{"compound": "CdZn3S2Te2", "space_group": "Cmm2", "system": "-2% biaxial strain in the (010) plane", "method": "HSE06@PBE", "calculated bandgap [eV]": 1.41}
{"compound": "Ge2Al2Te5", "space_group": "P-3m1", "system": "(0001) biaxial strain, ε = +1.2%", "method": "rev-vdW-DF2", "calculated bandgap [eV]": 0.00}
{"compound": "NiTi7Si8", "space_group": "Pm", "system": "under biaxial strain of +2.4% in the (001) plane, other dimensions fixed", "method": "PBEsol", "calculated bandgap [eV]": 0.00}
{"compound": "gamma-HMnO2", "system": "at 8 GPa", "method": "PBE+U", "calculated bandgap [eV]": 1.41}
{"compound": "Nb2W2SSe7", "space_group": "P3m1", "method": "GFN1-xTB (tight binding)", "calculated bandgap [eV]": 0.00}
{"compound": "4H-SiC", "space_group": "P63mc", "system": "-2.4% uniaxial strain along [0001]", "method": "GFN1-xTB (tight binding)", "calculated bandgap [eV]": 2.40, "experiment": "unstrained SiC (4H, P63mc): band gap 3.26 eV (below 5 K)"}
{"compound": "GaInP2", "space_group": "P3m1", "method": "vdW-DF-cx", "calculated bandgap [eV]": 0.74, "experiment": "GaInP2 (phase not stated): band gap 1.86 eV (lattice-matched to GaAs; varies with ordering)"}
{"compound": "titanium orthosilicate (TiSiO4)", "space_group": "F-43m", "system": "under biaxial strain of +1.5% in the (001) plane, other dimensions fixed", "method": "PBE", "calculated bandgap [eV]": 3.81}